Simulation summary

tetragonal BeZnTe2 (P-4m2) / r2SCAN+rVV10 / net moment 0.00 μB/atom
hexagonal AcSi2 (P6/mmm) / PBEsol / net moment 0.00 μB/atom
monoclinic Au3Pt5NiMg (C2/m) / r²SCAN / net moment 0.00 μB/atom
alpha-As2Te3 (C2/m) / r2SCAN+rVV10 / net moment 0.00 μB/atom
hexagonal Sr3BO3As (P63/mmc) / r²SCAN / net moment 0.00 μB/atom
triclinic Tl2Ba5Mn5S12O48 (P1) / r2SCAN+U (remark: the magnetic order is undecided) / net moment 0.07 μB/atom
hexagonal CuRbTe (P63/mmc) / r²SCAN / net moment 0.00 μB/atom
cubic potassium tantalum oxide (Pm-3m) / r2SCANh / net moment 0.00 μB/atom
rhombohedral Ru13Ti8Ge7 (R3m) / r²SCAN (remark: the magnetic order is undecided) / net moment 0.08 μB/atom
orthorhombic ThLaB4C2 (Pbam) / r²SCAN / net moment 0.00 μB/atom
rhombohedral Zr6SiBr12 (R-3) / r2SCAN+rVV10 / net moment 0.00 μB/atom
cubic AlLu3S6 (Ia-3) / r²SCAN / net moment 0.00 μB/atom
hexagonal AgY3SiSe7 (P63) / r2SCAN+rVV10 / net moment 0.00 μB/atom
CsTlSn2O3 (P213) / r²SCAN / net moment 0.00 μB/atom
trigonal thallous sulfide (P31m) / r²SCAN / net moment 0.00 μB/atom
rhombohedral Sc2SbSe (R-3m) / PBEsol / net moment 0.00 μB/atom
hexagonal Zr3N2Cl2 (P63/mmc) / r²SCAN / net moment 0.00 μB/atom
hexagonal TiCu2O3 (P63/mmc) / HSE06 / net moment 0.00 μB/atom
rhombohedral Sn6HgCa21Te28 (R-3) / r²SCAN / net moment 0.00 μB/atom
tetragonal Pd4NaSi4 (I4/m) / r²SCAN / net moment 0.00 μB/atom
triclinic Sn3Sc4O12 (P-1) / HSE06 / net moment 0.00 μB/atom
monoclinic Ta2Te2O11 (C2/c) / HSE06 / net moment 0.00 μB/atom
monoclinic Ta2Sr4S9 (P2/c) / r²SCAN / net moment 0.00 μB/atom
orthorhombic VTaO5 (Pnma) / r2SCANh / net moment 0.00 μB/atom
hexagonal Nb3SeS3 (P63/m) / r2SCAN+rVV10 / net moment 0.00 μB/atom
tetragonal K4BaC2N4S (I4/mmm) / r²SCAN / net moment 0.00 μB/atom
Cu5Zr12N18 (P-62m) / r²SCAN (remark: the magnetic order is undecided) / net moment 0.02 μB/atom
trigonal Zr4HfMgN6 (P-3m1) / r²SCAN / net moment 0.00 μB/atom
Ba2CdTeO6 (I4/m) / r2SCAN+rVV10 / net moment 0.00 μB/atom
AcRhSi3 (P4/nmm) / r²SCAN / net moment 0.00 μB/atom
LiCa4LaMg2S8 (C2/m) / r²SCAN / net moment 0.00 μB/atom
monoclinic In7GdSe19S (P21) / r²SCAN (remark: the magnetic order is undecided) / net moment 0.25 μB/atom